DFT results

With RPBE//rev-vdW-DF2, we obtain for the reaction CH3C(O)O* + O* → CH2C(O)O* + OH* on the Ru(0001) surface (remark: the barrier may be too low, as DFT didn't follow the whole path) an activation barrier with respect to the separately adsorbed reactants of 2.02 eV.